First-principles data

crystal  space group  system  theory  result
SrS2  #140  (1 0 1) facet, outermost layer half a layer of Sr, subsurface S, from the bulk band edges  hybrid DFT (HSE06)  electron affinity 1.63 eV
SrAlB3O7  #67  (0 1 0) facet, outermost layer SrO, subsurface B, from the bulk band edges  hybrid DFT (HSE06)  ionization potential 5.51 eV
Ca5Ag3  #140  (1 1 0) facet, outermost layer Ag, subsurface 2 Ca and, on the other side, outermost layer Ca4Ag2, subsurface Ag  DFT (r2SCAN)  mean surface energy 0.72 J/m²; mean tensile surface stress averaged over directions 0.1 N/m
InGeIBr4  #12  -  r²SCAN+rVV10  nearest neighbours (In–Br) 2.48 Å; nearest neighbours (Ge–I) 2.75 Å
Ca5Sb3  P63/mcm  neutral Ca vacancy, site 4d at 1/3 2/3 0, Ca-rich  r²SCAN+rVV10  unrelaxed formation energy 2.39 eV; change of net moment -1.5 μB
MgZrNi2Bi2  #122  (1 0 1) facet, outermost layer MgBi, subsurface Ni  DFT (r2SCAN)  work function 4.09 eV
BaCuSF  #129  Ba-on-Cu antisite  hybrid DFT (HSE06)  transition level above valence band (+1/0) 2.28 eV; transition level below conduction band (+1/0) 0.48 eV; transition level above valence band (0/-1) 2.49 eV; transition level below conduction band (0/-1) 0.28 eV
CuMnVO4  #63  (1 0 0) facet, outermost layer half a layer of O, subsurface CuMnVO2, 2 O and CuMnVO2  r²SCAN+U  tensile surface stress averaged over directions 0.6 N/m